According to PET-MAD-S 1.6 (machine-learned potential), CuHf6Te2 [P-62m, No. 189] has a formation energy per atom of -0.42 eV atom⁻¹. According to DFT-PBEsol, SnGe4S3Te2 [I4mm] has a formation energy per atom of -0.19 eV atom⁻¹. At the SCAN level, Ca3Ge4In2 [C2/m, No. 12] (remark: doubtful: it includes the strain energy of another functional's geometry) shows a formation energy per atom of -0.50 eV atom⁻¹. According to DFT-r2SCAN, GeSb2Zn [R3m, No. 160] (remark: doubtful) has a formation energy per atom of 0.00 eV atom⁻¹. At the MACE-MPA-0 (machine-learned potential) level, O2Sc2Se [Immm, No. 71] shows a formation energy per atom of -3.03 eV atom⁻¹. At the DFT-HSE06 level, AgCuBi2O2Se2 [P-4m2] shows a formation energy per atom of -0.67 eV atom⁻¹. According to DFT-PBEsol, Mg4O7Zn3 [R-3m, No. 166] (R-3m ordered phase, 29% dissimilar pairs) has a formation energy per atom of -2.21 eV atom⁻¹. According to AM05, Ti2Ag3 [I4/mmm] (remark: doubtful: it includes the strain energy of another functional's geometry) has a formation energy per atom of 0.09 eV atom⁻¹.